| Compound | Space group | Case | Theory | Onset of strong absorption (10 per μm) [eV] | Reflectance at 589 nm [%] | Refractive index at 589 nm | Extinction coefficient at 589 nm | Refractive index at 193 nm | Extinction coefficient at 193 nm |
|---|---|---|---|---|---|---|---|---|---|
| CdI<sub>3</sub> | C2, monoclinic | (100) in-plane biaxial strain of +2.4%, no out-of-plane cell relaxation | mBEEF | 2.608 | 18.11 | 2.482 | 0.000 | 2.114 | 0.526 |
| C<sub>2</sub>H<sub>3</sub>CuClN | P2<sub>1</sub>/m, monoclinic | cell parameters taken from C<sub>2</sub>H<sub>3</sub>AuClN | rev-vdW-DF2 | 3.365 | 10.63 | 1.968 | 0.000 | 2.090 | 0.449 |
| In<sub>3</sub>N<sub>7</sub>Sc<sub>4</sub> | I4/mmm, tetragonal | at 6 GPa | mBEEF | 3.105 | 27.22 | 3.170 | 0.185 | 2.323 | 1.659 |
| Cl<sub>3</sub>Ga | P-1, triclinic | at 8 GPa | DSH | 7.114 | 9.445 | 1.887 | 0.000 | 2.230 | 0.027 |